Task: estimate the r²SCAN result for the CsCl-type RuSi(210) surface in Pm-3m.
Answer: WF 4.7 eV

Task: estimate the r2SCAN+D4 result for the orthorhombic Mo3N2S6(100) surface in Amm2 (alternative slab cut).
Answer: γ_surf 0.0 J/m²

Q: What does LDA give for orthorhombic LiSrPd4 in Cmmm?
A: The ΔHf is -0.4 eV atom⁻¹.

Task: estimate the r²SCAN result for alpha-MoSi2 in I4/mmm.
Answer: net magnetic moment μ 0.0 μB per atom

Task: estimate the VASP (PBEsol with hybrid band edges) result for CuScO2 containing 10^20.3 Mg atoms/cm³, grown at 1100 °C, anion richness 0 (0 = anion-poor, 1 = anion-rich) and copper share 1.
Answer: log₁₀ of the free-hole density nh in cm⁻³ 19.27, log₁₀(solubility/cm⁻³) 20.21 and supersaturation Δμ 0.0442 eV

Q: What does our DFT code (PBE) give for the cation-first MgCdSe2-on-In2PAs heterojunction at a strain of +1.5% (remark: positive if it keeps its carrier in the second material)?
A: The VBO is 1.25 eV.

Task: estimate the GGA-PBE result for the hexagonal ScMgGa(11-21) surface in P-62m.
Answer: γ_surf 1.1 J/m²

Task: estimate the GGA-PBE result for orthorhombic CsSc4Ru2Te in Cmcm.
Answer: atomic volume 30 Å³ per atom